Computed values

- tetragonal TiRu5Al4 [#123]: HISS electronic density of states near the Fermi level (within about 0.2 eV) 0.478 states/eV per atom
- VTe3 [P21/m], sheet, 1 layer: rev-vdW-DF2 electronic density of states near the Fermi level (within about 0.2 eV) 0.665 states/eV per atom, spin polarization near the Fermi level 33.45 %, maximum local spin moment 0.656 μB
- orthorhombic Ge5Si3C2 [#44], (0 1 0) facet, 5.4 Å thick film: DFT (PBEsol) electronic density of states near the Fermi level (within about 0.2 eV) 0.260 states/eV per atom
- Y5PdAl4 [P4/mmm], (110) surface, 5.0 Å film: DFT (PBEsol) electronic density of states near the Fermi level (within about 0.2 eV) 0.861 states/eV per atom
- tetragonal Np2Ni2In [#127], (1 0 0) facet, 10.5 Å thick film: HSE06 hybrid DFT (remark: not the ground state) electronic density of states near the Fermi level (within about 0.2 eV) 0.448 states/eV per atom, spin polarization near the Fermi level 8.35 %, maximum local spin moment 3.687 μB
- rhombohedral NdTlSe2 [#166]: PBEsol+SOC (remark: not the ground state) electronic density of states near the Fermi level (within about 0.2 eV) 1.421 states/eV per atom, maximum local spin moment 2.910 μB, largest single-atom μ_orb (magnitude) 2.069 μB
- trigonal Sc2ZrN3 [#164], (10-10) facet, 13.8 Å thick film: DFT (PBEsol) electronic density of states near the Fermi level (within about 0.2 eV) 0.230 states/eV per atom
- hexagonal La3CoAl3Sn2 [#189], (10-10) facet, 12.8 Å thick film: HSE06 hybrid DFT electronic density of states near the Fermi level (within about 0.2 eV) 0.446 states/eV per atom